Computed values

[PBEsol ΔSCF on r2SCAN+rVV10 geometries] H-terminated Si(100)-(2×1) (one H per dimer atom), Si atom (in Cl2HSi; bonded to H and 2 Cl, and to Si of the surface) of the adsorbed product of the step Si-H* + SiHCl3 → Si-SiHCl2* + HCl, coverage 0.85 × 10¹⁴ cm⁻² (remark: its lab check passed, but had no case like this; the product may have lower forms): Si 2p3/2 binding energy (referenced to the vacuum level of the adsorbate-free surface, calibrated to one measured line) = 106.29 eV, ΔBE(Si 2p3/2) vs. the substrate peak = 2.30 eV
[r2SCAN ΔSCF on r2SCAN+rVV10 geometries] (101) surface of α-cristobalite SiO2 with a single-silanol density of 4.9 nm⁻², Si atom (in C4H12NO3Si; bonded to N and 2 C, and to O of the surface) of the adsorbed product of the step O-SiMe2(NMe2)* + O3 → O-SiMe(NMe2)(CH2-OOOH)* (earlier: SiMe2(NMe2)2 binds at O-H and loses NMe2 as HNMe2), coverage 0.61 × 10¹⁴ cm⁻² (remark: its lab check passed, but had no case like this; the product may have lower forms): Si 2p3/2 binding energy (referenced to the vacuum level of the adsorbate-free surface, calibrated to one measured line) = 107.20 eV, ΔBE(Si 2p3/2) vs. the substrate peak = -1.45 eV, initial-state Si 2p3/2 chemical shift referenced to the substrate signal = -1.05 eV, Si 2p3/2 core-level shift from the substrate line (final-state part only) = -0.40 eV